GGA-PBEsol run on Ru2O5 [C2/m, #12] finished: computed band gap = 0.00 eV